First-principles data

At the PBEsol level, YZnGa₂ [P4/nmm] (on the lattice of YZnSn2) shows a density of states within about 0.2 eV of the Fermi level of 0.672 states/eV per atom.

At the rMS-RPBEl level, NbCr₃Al₂C₂ [P3m1] (-3% biaxial strain in the (0001) plane) (remark: doubtful: the average over energy may be far from the value at the Fermi level itself, and can even change the other way) shows a density of states within about 0.2 eV of the Fermi level of 0.615 states/eV per atom.

According to r²SCAN, Sc₄PtInAlGa [R3m] has a density of states within about 0.2 eV of the Fermi level of 0.478 states/eV per atom.

At the PBEsol level, CuTi2Te4 [C2/m] shows a density of states within about 0.2 eV of the Fermi level of 0.756 states/eV per atom, a shear modulus (Hill average) of 30.60 GPa, a Young's modulus (Hill average) of 79.06 GPa, a Poisson's ratio (Hill average) of 0.292, a longitudinal speed of sound in a polycrystal of 3.861 km/s and a transverse speed of sound in a polycrystal of 2.093 km/s.

At the r²SCAN level, Zr2In2C [R-3m] shows a density of states within about 0.2 eV of the Fermi level of 0.395 states/eV per atom.

According to HSE06, CoW [Pm3̄m] (remark: not the ground state) has a density of states within about 0.2 eV of the Fermi level of 0.432 states/eV per atom, a spin polarisation near the Fermi level of 3.68 % and a largest spin moment on one atom of 1.980 μB.

At the r²SCAN+rVV10 level, Ru3CoNiAl5 [P4mm] (at 12 GPa) shows a density of states within about 0.2 eV of the Fermi level of 0.479 states/eV per atom.

According to PBEsol, AuAg₂Sb₄ [C2/m] has a density of states within about 0.2 eV of the Fermi level of 0.394 states/eV per atom.

At the SOGGA11 level, La₄CoBiSb [Amm2] (-1.5% uniaxial strain along [100]) shows a density of states within about 0.2 eV of the Fermi level of 0.703 states/eV per atom.

At the HISS+SOC level, TiSi2-type TiGe₂ (+3% uniaxial strain along [100]) shows a density of states within about 0.2 eV of the Fermi level of 0.254 states/eV per atom, an energy relative to the unstrained cell of 9.144 meV/atom and a uniaxial stress, positive in tension of 6.297 GPa.

According to WC, Ti2CuAl2 [I4mm] has a density of states within about 0.2 eV of the Fermi level of 0.678 states/eV per atom.

According to LDA, VCl₃ [C2/m] has a density of states within about 0.2 eV of the Fermi level of 1.009 states/eV per atom, a spin polarisation near the Fermi level of 100 % and a largest spin moment on one atom of 1.681 μB.